HISS run on baddeleyite-type HfO2, Ni_{Hf}, spin magnetic moments of 1 and 2 μB in charge states +1 and 0, respectively (remark: the same atoms are lower as another defect; the spin is unsure; the host also self-traps holes; such values missed their lab check) finished: vertical optical ionization energy, hole to the valence band, initial charge state +1 = 2.12 eV
HISS run on indium gallium zinc oxide (InGaZnO4) (space group P2/m, #10), V_{Ga}, cation-ordered structure, total magnetic moment 1 μB for q = 0 and 0 μB for q = -1 (remark: one charge is never the lowest (negative U); the same atoms are lower as another defect; such values missed their lab check) finished: vertical electron photoionization energy of the defect in charge state -1 = 3.19 eV, vertical emission energy for recombination of a valence band hole with the defect in charge state -1 = 0.85 eV
DD-r2SCAN run on monoclinic Ga2O3, C_{O}, 3-fold Ga-coordinated O site, mean distance 1.87 Å, total magnetic moment 0 μB for q = 0 and 1 μB for q = -1 (remark: such values missed their lab check) finished: vertical electron photoionization energy of the defect in charge state -1 = 2.99 eV
DD-r2SCAN run on α-quartz SiO2, Fe_{i}, μ_tot(q = +1) = 3 μB, μ_tot(q = 0) = 4 μB, q = +1 in a metastable atomic configuration (remark: such values missed their lab check) finished: vertical electron photoionization energy of the defect in charge state 0 = 6.57 eV, vertical emission energy for recombination of a valence band hole with the defect in charge state 0 = 4.01 eV
r2SCAN meta-GGA run on Si, C_{Si}-V_{Si}, spin magnetic moments of 1 and 0 μB in charge states -1 and -2, respectively (remark: the spin is unsure; one charge would lose its carrier to a band; such energies were too low in their lab check) finished: vertical electron photoionization energy of the defect in charge state -2 = 0.18 eV, vertical emission energy for recombination of a valence band hole with the defect in charge state -2 = 0.59 eV
HSE06 hybrid DFT run on wurtzite GaN (space group P63mc), Nb on Ga's site, net spin 1 μB at charge +1 and 2 μB at charge 0 (remark: such energies were too low in their lab check) finished: vertical electron photoionization energy of the defect in charge state 0 = 0.81 eV, vertical emission energy for recombination of a valence band hole with the defect in charge state 0 = 2.40 eV
r2SCAN meta-GGA run on ordered Hf0.5Zr0.5O2 (space group Pc, #7), W_{Hf}, spin magnetic moments of 2 and 3 μB in charge states 0 and -1, respectively (remark: such energies were too low in their lab check) finished: vertical electron photoionization energy of the defect in charge state -1 = 1.77 eV
r2SCAN meta-GGA run on β-Si3N4 (space group P63/m), interstitial N, net spin 0 μB at charge -1 and 1 μB at charge -2, in a metastable form at charge -1 (remark: one charge is never the lowest (negative U); such energies were too low in their lab check) finished: vertical electron photoionization energy of the defect in charge state -2 = 3.57 eV, vertical emission energy for recombination of a valence band hole with the defect in charge state -2 = 1.42 eV
HISS run on 4H-SiC, Co_{i}, μ_tot(q = +1) = 2 μB, μ_tot(q = 0) = 1 μB, q = 0 in a metastable atomic configuration (remark: one charge is never the lowest (negative U); a lower electronic state was found; such values missed their lab check) finished: vertical electron photoionization energy of the defect in charge state 0 = 1.97 eV, vertical emission energy for recombination of a valence band hole with the defect in charge state 0 = 1.71 eV
DD-r2SCAN run on monoclinic ZrO2 (space group P21/c, #14), Ru_{Zr}, μ_tot(q = -3) = 1 μB, μ_tot(q = -4) = 0 μB, q = -4 in a metastable atomic configuration (remark: one charge is never the lowest (negative U); it has rearranged away from the named sites; such values missed their lab check) finished: vertical electron photoionization energy of the defect in charge state -4 = 1.42 eV
HSE06 hybrid DFT run on alpha-Al2O3, Co_{i}, spin magnetic moments of 2 and 1 μB in charge states +1 and 0, respectively (remark: one charge is never the lowest (negative U); such energies were too low in their lab check) finished: vertical electron photoionization energy of the defect in charge state 0 = 3.21 eV, vertical emission energy for recombination of a valence band hole with the defect in charge state 0 = 4.91 eV